SevenNet-l3i5+D3(BJ) (machine-learned potential) gives Nb2SrSe6 (space group P-31m) an E_f of -0.91 eV per atom.
HSE06 predicts that BiCa2I (space group P4/mmm) (remark: doubtful: it includes the strain energy of another functional's geometry) has an E_f of -1.24 eV per atom.
MACE-MPA-0 (machine-learned potential) predicts that BaSrSn4 (space group P2/m) (remark: doubtful: it relaxed to a cell whose proportions differ from the given one's by over 8%) has an E_f of -0.55 eV per atom.
LDA gives Ir2HgGa (space group Fm-3m) an E_f of 0.16 eV per atom.
PBEsol predicts that CaGa2Po4 (space group I422) has an E_f of -0.44 eV per atom.
PBEsol gives CrCu4 (space group I4/m) an E_f of 0.20 eV per atom.
PBEsol predicts that In2Cu2MgS5 (space group Cc) has an E_f of -0.69 eV per atom.
r2SCAN predicts that BiAlSe (space group Pnma) has an E_f of -0.53 eV per atom.
r2SCAN gives Pt7Ag (space group R-3m) an E_f of 0.00 eV per atom.
PBEsol predicts that AuNiSr2 (space group P63/mmc) has an E_f of -0.32 eV per atom.
AM05 gives AlTi7N2 (space group Fm-3m) an E_f of -0.91 eV per atom.
LDA predicts that C6H6IN (space group P21/m) (remark: doubtful: it includes the strain energy of another functional's geometry) has an E_f of -0.06 eV per atom.
MACE-MPA-0 (machine-learned potential) gives Nb2HfO6 (space group C2/c) an E_f of -2.87 eV per atom.
r²SCAN+rVV10 gives Sc5OsPd4 (space group P4/mmm) an E_f of -0.86 eV per atom.
WC gives Al2Au5 (space group C2/c) (remark: doubtful: it includes the strain energy of another functional's geometry) an E_f of -0.29 eV per atom.
PET-OMat-S (machine-learned potential) predicts that ZrMnCoSn (space group F-43m) has an E_f of -0.22 eV per atom.
PBEsol gives B4N3As (space group Amm2) an E_f of -0.34 eV per atom.
SevenNet-0 (machine-learned potential) gives Au6InSb (space group I4/mmm) an E_f of -0.05 eV per atom.
r²SCAN+rVV10 predicts that NiV (space group R-3m) has an E_f of 0.02 eV per atom.
PBEsol predicts that Na4TeO5 (space group I4) has an E_f of -1.53 eV per atom.
PET-OMat-S (machine-learned potential) gives Ga3Pd2U (space group P6/mmm) (remark: not the ground state) an E_f of -0.44 eV per atom.
OFR2 gives Al3Ni2Ru4Ti3 (space group P3m1) (remark: doubtful: it includes the strain energy of another functional's geometry) an E_f of -0.75 eV per atom.
PBE+U gives RbCo2O3 (space group R-3m) an E_f of -1.33 eV per atom.
WC gives Ni2RuAgC (space group P4/mmm) (remark: doubtful: it includes the strain energy of another functional's geometry) an E_f of 0.23 eV per atom.